Computed values

* ditungsten carbide [P-31m, No. 162], Ru diffusion by exchange with a vacancy, occupying the W lattice site, associated with a missing W atom: optB86b-vdW on r2SCAN geometries (remark: not checked against measurements) binding energy of the solute–vacancy pair (positive values mean binding) 0.37 eV
* m-hafnia, Hf-site Co (Co_Hf), charge 0, spin 5/2, about C1 symmetry, nucleus: O with 1 Co at 2.13 Å and 2 Hf at 2.22 to 2.25 Å, 2.13 Å from the atom with the most spin: r2SCAN on HSE06 geometries (remark: a lower, rearranged state exists) CQ(¹⁷O) -11.3 MHz, local spin population from Voronoi analysis 0.799 electrons
* bare TiN(100), reaction TiCl4 → TiCl3* + Cl* at a full inhibitor layer of acetylacetone (enol) (bound by Hacac → C5H7O2* + ½ H2; 3.4 per nm²), less one molecule per cell,, 1.78 nm² cell, gas at 10 Pa: transition-state theory on optB88-vdW//r2SCAN+rVV10 (remark: not checked against measurements; from a constrained structure, not a true saddle; the adsorbed precursor is ionized, so this holds only at about one per cell; the rate leaves out the wait in a deeper state, so may be far too fast; the top may be a constrained point on the way into the layer; with estimated vibrations) log10(k/s⁻¹) from the adsorbed state at 250 °C 10.8
* a free-standing (100) film of 6 cation layers cut from non-polar orthorhombic (Pbcn) Hf0.5Zr0.5O2, indexed on a 4.9 × 5.7 × 5.2 Å cell, Hf and Zr in alternate planes, in-plane lattice relaxed, with areas as cut, bare: one-shot HSE06 on r2SCAN+rVV10 orbitals and geometries (remark: not checked against measurements) γ_surf (mean of both faces) 1.79 J m⁻², relative energy ΔE referenced to monoclinic P21/c bulk 634.0 meV per cation, energy of the uncleaved crystal above the bulk monoclinic phase (space group P21/c) 82.2 meV per cation